DFT results

We ran DFT-HSE06 on oxygen vacancy with 2 incorporated hydrogen atoms near the interface of amorphous HfO2 on amorphous InGaZn4O7 (distance from interface 1 into the amorphous HfO2: 0.2 Å) (remark: one site in one model; one charge is only metastable; a nearby site is lower; a lower state of another sort isn't counted; includes a wider rearrangement of the stack; this method missed its lab check) and found that its (+2/+1) charge transition level above the a-InGaZn4O7 VBM is 6.21 eV and its (+2/0) charge transition level above the a-InGaZn4O7 VBM is 3.74 eV. When the gas-phase dissociative ionization e⁻ + SnMe4 → SnMe3 + CH3⁺ + 2 e⁻ is calculated with ωB97M-V//ωB97X-D3(BJ) (remark: not checked against measurements), the thermodynamic energy threshold E_thr at 0 K is 12.73 eV. We ran r2SCAN+rVV10 on AlEt3 adsorbed on α-cristobalite SiO2(101) with 4.9 Si-CH3 per nm² (associative (non-dissociative) adsorption at 0.61 nm⁻²) and found that its Bader net charge on the adsorbed molecule or its fragments is 0.00 e and its vacuum-level change caused by the adsorbate is 0.17 eV. We ran optB88-vdW//rev-vdW-DF2 on ScHCl2* → ScCl2* + H* on Al/Sc-terminated Al3Sc(111) (remark: the same calculation in rev-vdW-DF2 missed its lab check) and found that its E_TS − E_IS, with the adsorbed reactant as initial state is 0.21 eV.